According to TASK on r2SCAN geometries, Ge:Mn (Fd-3m, [Mn] = 6.8×10²⁰ cm⁻³, 1.56% of Ge sites) (periodic neutral impurities, r2SCAN lattice of the undoped host, spin-orbit coupling neglected, conduction band minimum taken at the L point) (remark: not checked against measurements; its carriers are neither clearly free nor bound) has a Γ-valley energy relative to the conduction band minimum in the undoped host of -0.077 eV, a Gamma-valley energy shift with respect to the CB edge due to doping of 0.027 eV, an Ec(0.81 ΓX) − E_CBM in the undoped host of 0.439 eV and an energy shift upon doping of the conduction valley at 0.81 of the Γ–X distance, measured from the band edge of -0.062 eV.

According to TASK on r2SCAN geometries, Ge:Se (Fd-3m, [Se] = 3.4×10²⁰ cm⁻³, 0.781% of Ge sites) (periodic neutral impurities, r2SCAN lattice of the undoped host, spin-orbit coupling neglected, conduction band minimum taken at the L point) (remark: not checked against measurements; its carriers are neither clearly free nor bound) has a Γ-valley energy relative to the conduction band minimum in the undoped host of -0.077 eV, a Gamma-valley energy shift with respect to the CB edge due to doping of -0.006 eV, an Ec(0.81 ΓX) − E_CBM in the undoped host of 0.439 eV and an energy shift upon doping of the conduction valley at 0.81 of the Γ–X distance, measured from the band edge of 0.099 eV.